PBEsol gives Ga₂O₃ (R-3, No. 148) (at a pressure of 9 GPa) (remark: doubtful: two programs disagree under PBEsol) a birefringence Δn (n_e − n_o) of -0.096.
PBEsol gives Mg3Al2O6 (R3m) a birefringence Δn (n_e − n_o) of -0.022.